Calculated properties

With r2SCAN+rVV10, we obtain for the (100) surface of K3In2AlTe6 (space group I4/mcm) a γ_surf of 0.3 J m⁻².